Computed values

formula & space group & method & result \\
\hline
hexagonal Zn3PmP3 & P63/mmc, #194 & r²SCAN & mean Bader basin volume (Pm) 18.4 Å³; mean Bader basin volume (Zn) 14.5 Å³; mean Bader basin volume (P) 25.7 Å³ \\
Sc2NiGeSi & C2/m & r²SCAN & mean Bader basin volume (Sc) 11.4 Å³; mean Bader basin volume (Ni) 15.7 Å³; mean Bader basin volume (Ge) 25.8 Å³; mean Bader basin volume (Si) 17.9 Å³ \\